At the HSE06 hybrid DFT level, La₃YBiSb₃ in Amm2 (remark: doubtful: it includes the strain energy of another functional's geometry) shows a ΔE_mix vs. Cmmm La₃YSb₄ and Cmmm La₃YBi₄ of 0.097 meV/atom.